Computed values

- ScIrGa2 (Cmcm): HSE density of states within about 0.2 eV of the Fermi level 0.457 states/eV per atom, shear modulus (Hill average) 39.49 GPa, Young's modulus (Hill average) 107.2 GPa, Poisson's ratio (Hill average) 0.358, longitudinal speed of sound in a polycrystal 4.384 km/s, transverse speed of sound in a polycrystal 2.063 km/s